{"formula": "triclinic CuZn2P2O8", "sg": "P-1", "case": "Hg dopant on a Zn site, 1 in 4", "xc": "HSE06", "theoretical gap between filled and empty levels [eV]": 3.633, "net spin moment of the cell [μB]": 2, "largest spin moment on one atom [μB]": 0.779}
{"formula": "Ba2In2O5", "sg": "Pmm2", "case": "Cd substituting for In (6-fold site), 25% Cd", "xc": "r²SCANh", "theoretical gap between filled and empty levels [eV]": 0.000}
{"formula": "triclinic CuN3C3H4Cl", "sg": "P-1", "case": "neutral C interstitial, 24-atom cell", "xc": "HSE06+D3(BJ)", "theoretical gap between filled and empty levels [eV]": 1.857, "net spin moment of the cell [μB]": 2}
{"formula": "Rb2Sr4Bi2O9F", "sg": "Pmmm", "case": "middle pair", "xc": "PBEsol", "remark": "doubtful: the cell's symmetry or starting geometry may have kept it from a lower structure", "theoretical gap between filled and empty levels [eV]": 0.000}